Calculated properties

Formula	Space group	Theory	Offset of the lowest direct gap above the band gap computed with DD-r²SCANH [eV]
TlGaSe2O8	P321	DD-r2SCANH with spin-orbit coupling	0.60